Simulation summary

Formula	Symmetry	System	Method	Maximum local spin moment [μ_B]
MgVI4	C2/m	spins parallel	LDA+U	2.759